Calculated properties

When an O atom (bonded to 4 In; 2.73 Å from the defect) at an O vacancy holding two H (charge 0; as two H on metals; the missing O was bonded to 2 In and 2 Zn; nearest metals Zn at 2.0 Å, In at 2.1 Å, Zn at 2.5 Å, In at 2.7 Å and In at 3.4 Å) in amorphous InZnO_x (In/Zn = 1/1) is calculated with HSE06 on r2SCAN geometries (remark: such values missed their lab check; a learned potential made the glass; the structure isn't a minimum in HSE06), the quadrupole coupling C_Q of ¹⁷O is -2.58 MHz.
We ran LAK on r2SCAN geometries on an O atom (bonded to 1 In and 3 Ga; to 1 In and 2 Ga without the defect; 3.49 Å from the defect) at an O vacancy (charge +2; the missing O was bonded to 2 In and 2 Ga; nearest metals Ga at 2.3 Å, In at 2.3 Å, Ga at 2.4 Å, In at 2.6 Å and Ga at 3.4 Å) in amorphous InGaO_x (In/Ga = 3/1) (remark: such values missed their lab check; a learned potential made the glass; includes a lasting rearrangement of the glass) and found that its quadrupole coupling C_Q of ¹⁷O is 3.14 MHz.
We ran r2SCAN on an O atom (bonded to 1 Ga and 2 Zn; 3.97 Å from the defect) at interstitial H (charge -1; as a hydroxyl; nearest metals Zn at 2.4 Å, Zn at 2.5 Å, Zn at 2.5 Å, Ga at 2.5 Å and Zn at 2.9 Å) in amorphous 1:1:2 indium-gallium-zinc oxide (remark: such values missed their lab check; a learned potential made the glass; it may ionize in a larger cell; metals trap two of the electrons, and in HSE06 such forms are almost never as stable as charge +1; the sign means little, as η is near 1) and found that its quadrupole coupling C_Q of ¹⁷O is 3.34 MHz and its field-gradient asymmetry η is 0.90.
We ran HSE06 on r2SCAN geometries on an O atom (bonded to 4 In at 2.09 to 2.42 Å) in amorphous InZnO_x (In/Zn = 5/1) (defect-free, melt-quenched sample 4) (remark: such values missed their lab check; a learned potential made the glass; the sign means little, as η is near 1) and found that its quadrupole coupling C_Q of ¹⁷O is -2.94 MHz.
When an O atom (bonded to 1 In and 3 Zn; 3.02 Å from the defect) at an O vacancy (charge +2; the missing O was bonded to 3 In and 1 Zn; nearest metals Zn at 2.1 Å, In at 2.5 Å, In at 2.6 Å, In at 2.8 Å and Zn at 3.1 Å) in amorphous 5:1:3 indium-gallium-zinc oxide is calculated with HSE06 on r2SCAN geometries (remark: such values missed their lab check; a learned potential made the glass; includes a lasting rearrangement of the glass; the sign means little, as η is near 1), the quadrupole coupling C_Q of ¹⁷O is -2.39 MHz.
When an O atom (bonded to 1 In and 2 Ga at 1.83 to 2.16 Å) in amorphous 2:3:1 indium-gallium-zinc oxide (defect-free, melt-quenched sample 3) is calculated with HSE06 on r2SCAN geometries (remark: such values missed their lab check; a learned potential made the glass), the quadrupole coupling C_Q of ¹⁷O is 4.97 MHz.
We ran HSE06 on r2SCAN geometries on an O atom (bonded to 1 Ga and 3 Zn at 1.85 to 2.13 Å) in amorphous Ga-Zn oxide (Ga:Zn = 2:1) (defect-free, quenched sample 6) (remark: such values missed their lab check; a learned potential made the glass) and found that its quadrupole coupling C_Q of ¹⁷O is 2.91 MHz.
We ran r2SCAN on an O atom (bonded to 1 In and 2 Ga at 1.83 to 2.17 Å) in amorphous 1:2:1 indium-gallium-zinc oxide (defect-free, melt-quenched sample 7) (remark: such values missed their lab check; a learned potential made the glass) and found that its quadrupole coupling C_Q of ¹⁷O is 5.73 MHz and its field-gradient asymmetry η is 0.47.
When an O atom (bonded to 2 In and 1 Zn; to 2 In and 2 Zn without the defect; 2.44 Å from the defect) at an O vacancy (charge +2; the missing O was bonded to 2 In and 2 Zn; nearest metals Zn at 1.9 Å, In at 1.9 Å, Zn at 2.0 Å, In at 2.5 Å and Zn at 3.0 Å) in amorphous InZnO_x (In/Zn = 1/2) is calculated with LAK on r2SCAN geometries (remark: such values missed their lab check; a learned potential made the glass), the quadrupole coupling C_Q of ¹⁷O is 3.78 MHz.
When an O atom (bonded to 1 In and 2 Ga; 3.39 Å from the defect) (the lower in coupling of 2 such) at interstitial H (charge -1; as a hydroxyl; nearest metals Ga at 2.6 Å, Ga at 2.6 Å, Ga at 2.7 Å, Ga at 2.8 Å and Ga at 3.0 Å) in amorphous InGaO_x (In/Ga = 1/5) is calculated with r2SCAN (remark: such values missed their lab check; a learned potential made the glass; metals trap two of the electrons, and in HSE06 such forms are almost never as stable as charge +1; includes a lasting rearrangement of the glass), the quadrupole coupling C_Q of ¹⁷O is 4.24 MHz and the field-gradient asymmetry η is 0.48.
When an O atom (bonded to 3 In at 2.00 to 2.15 Å) in amorphous 4:1:1 indium-gallium-zinc oxide (defect-free, melt-quenched sample 6) is calculated with r2SCAN (remark: such values missed their lab check; a learned potential made the glass), the quadrupole coupling C_Q of ¹⁷O is 5.65 MHz and the field-gradient asymmetry η is 0.30.
We ran HSE06 on r2SCAN geometries on an O atom (bonded to 3 In and 1 Ga at 1.89 to 2.59 Å) in amorphous InGaO_x (In/Ga = 1/1) (defect-free, melt-quenched sample 5) (remark: such values missed their lab check; a learned potential made the glass) and found that its quadrupole coupling C_Q of ¹⁷O is -3.50 MHz.
We ran r2SCAN on an O atom (bonded to 3 In at 2.00 to 2.04 Å) in amorphous InGaO_x (In/Ga = 2/1) (defect-free, melt-quenched sample 8) (remark: such values missed their lab check; a learned potential made the glass) and found that its quadrupole coupling C_Q of ¹⁷O is 5.11 MHz and its field-gradient asymmetry η is 0.18.
When an O atom (bonded to 1 Ga and 2 Zn; 3.26 Å from the defect) at an O vacancy holding two H (charge 0; as two H on metals; the missing O was bonded to 4 Zn; nearest metals Zn at 1.8 Å, Zn at 2.1 Å, Zn at 2.4 Å, Zn at 2.8 Å and Ga at 3.4 Å) in amorphous 1:3:6 indium-gallium-zinc oxide is calculated with LAK on r2SCAN geometries (remark: such values missed their lab check; a learned potential made the glass), the quadrupole coupling C_Q of ¹⁷O is 4.71 MHz.
When an O atom (bonded to 1 Ga and 2 Zn; 3.79 Å from the defect) at interstitial H (charge -1; as a hydroxyl; nearest metals Zn at 2.4 Å, Zn at 2.4 Å, Zn at 2.5 Å, Zn at 2.6 Å and Ga at 2.7 Å) in amorphous Ga-Zn oxide (Ga:Zn = 1:1) is calculated with LAK on r2SCAN geometries (remark: such values missed their lab check; a learned potential made the glass; metals trap two of the electrons; includes a lasting rearrangement of the glass), the quadrupole coupling C_Q of ¹⁷O is 4.96 MHz.
We ran r2SCAN on an O atom (bonded to 3 Ga at 1.84 to 1.90 Å) in amorphous GaZnO_x (Ga/Zn = 5/1) (defect-free, melt-quenched sample 3) (remark: such values missed their lab check; a learned potential made the glass) and found that its quadrupole coupling C_Q of ¹⁷O is 5.58 MHz and its field-gradient asymmetry η is 0.13.
When an O atom (bonded to 3 Ga; 2.89 Å from the defect) at an O vacancy holding one H (charge +1; as H on metal; the missing O was bonded to 1 Ga and 3 Zn; nearest metals Ga at 1.8 Å, Zn at 2.1 Å, Zn at 2.6 Å, Zn at 2.8 Å and Ga at 3.2 Å) in amorphous GaZnO_x (Ga/Zn = 1/5) is calculated with r2SCAN (remark: such values missed their lab check; a learned potential made the glass), the quadrupole coupling C_Q of ¹⁷O is 5.15 MHz and the field-gradient asymmetry η is 0.59.
When an O atom (bonded to 3 In; to 3 In and 1 Zn without the defect; 3.21 Å from the defect) at an O vacancy (charge 0; the missing O was bonded to 1 In and 3 Zn; nearest metals Zn at 1.6 Å, Zn at 2.1 Å, Zn at 2.3 Å, In at 2.6 Å and Zn at 3.3 Å) in amorphous InZnO_x (In/Zn = 1/5) is calculated with LAK on r2SCAN geometries (remark: such values missed their lab check; a learned potential made the glass; the sign means little, as η is near 1), the quadrupole coupling C_Q of ¹⁷O is 3.67 MHz.
When an O atom (bonded to 1 In and 2 Zn at 1.94 to 2.08 Å) in amorphous InZnO_x (In/Zn = 2/1) (defect-free, melt-quenched sample 7) is calculated with HSE06 on r2SCAN geometries (remark: such values missed their lab check; a learned potential made the glass), the quadrupole coupling C_Q of ¹⁷O is 6.49 MHz.
When an O atom (bonded to 3 In and 1 Ga at 1.97 to 2.22 Å) in amorphous 3:2:1 indium-gallium-zinc oxide (defect-free, melt-quenched sample 4) is calculated with HSE06 on r2SCAN geometries (remark: such values missed their lab check; a learned potential made the glass), the quadrupole coupling C_Q of ¹⁷O is 2.45 MHz.
When an O atom (bonded to 2 In and 2 Ga; 2.79 Å from the defect) at an O vacancy holding one H (charge +1; as H on metal; the missing O was bonded to 2 In and 1 Zn; nearest metals In at 2.1 Å, Zn at 2.5 Å, Zn at 2.6 Å, In at 2.7 Å and Zn at 3.2 Å) in amorphous 2:1:2 indium-gallium-zinc oxide is calculated with HSE06 on r2SCAN geometries (remark: such values missed their lab check; a learned potential made the glass), the quadrupole coupling C_Q of ¹⁷O is 3.01 MHz.
When an O atom (neighbours Ga at 1.83 Å (which has 4 O), Zn at 1.95 Å (4 O), Ga at 1.96 Å (3 O); 2.96 Å from the defect) at an O vacancy with one H 2.0 Å away (charge -1; as H on metal; the missing O was bonded to 1 In and 2 Ga; the metals nearest to the vacant site are Ga at 1.5 Å, In at 1.6 Å, Ga at 2.3 Å, Ga at 3.3 Å and Zn at 3.6 Å) in amorphous 1:4:1 indium-gallium-zinc oxide is calculated with HSE06 on r2SCAN geometries (remark: such values missed their lab check; a learned potential made the glass; metals trap two of the electrons, and in HSE06 such forms are almost never as stable as charge +1), the quadrupole coupling C_Q of ¹⁷O is 6.37 MHz and the field-gradient asymmetry η is 0.52.
When an O atom (bonded to 1 In and 2 Ga; 3.41 Å from the defect) at an O vacancy holding one H (charge +1; as H on metal; the missing O was bonded to 2 In and 1 Ga; nearest metals Ga at 1.9 Å, In at 2.7 Å, Ga at 3.0 Å, Ga at 3.2 Å and In at 3.2 Å) in amorphous InGaO_x (In/Ga = 1/2) is calculated with LAK on r2SCAN geometries (remark: such values missed their lab check; a learned potential made the glass), the quadrupole coupling C_Q of ¹⁷O is 5.18 MHz.
We ran LAK on r2SCAN geometries on an O atom (bonded to 3 Ga; 3.58 Å from the defect) at interstitial H (charge -1; as H on metal; nearest metals Ga at 1.6 Å, Ga at 2.0 Å, Ga at 3.1 Å, Ga at 3.6 Å and Ga at 3.6 Å) in amorphous Ga₂O₃ (remark: such values missed their lab check; a learned potential made the glass; usually not the lowest form at this charge) and found that its quadrupole coupling C_Q of ¹⁷O is 4.52 MHz.
We ran HSE06 on r2SCAN geometries on an O atom (bonded to 2 In, 1 Ga and 1 Zn; 3.92 Å from the defect) at an O vacancy with one H 4.0 Å away (charge +1; as H on metal; the missing O was bonded to 1 In and 2 Zn; the metals nearest to the vacant site are Zn at 1.8 Å, In at 2.2 Å, Zn at 2.3 Å, In at 2.8 Å and Ga at 3.1 Å) in a-InGaZnO₄ (cooling rate 270 K/ps) (remark: such values missed their lab check; a learned potential made the glass; includes a lasting rearrangement of the glass) and found that its quadrupole coupling C_Q of ¹⁷O is 2.55 MHz.
We ran HSE06 on r2SCAN geometries on an O atom (bonded to 1 Ga and 2 Zn; 2.81 Å from the defect) at interstitial H (charge -1; as a hydroxyl; nearest metals Zn at 2.4 Å, Zn at 2.4 Å, Zn at 2.7 Å, Zn at 2.9 Å and Ga at 3.3 Å) in amorphous GaZnO_x (Ga/Zn = 1/2) (remark: such values missed their lab check; a learned potential made the glass; metals trap two of the electrons, and in HSE06 such forms are almost never as stable as charge +1; includes a lasting rearrangement of the glass) and found that its quadrupole coupling C_Q of ¹⁷O is 4.02 MHz.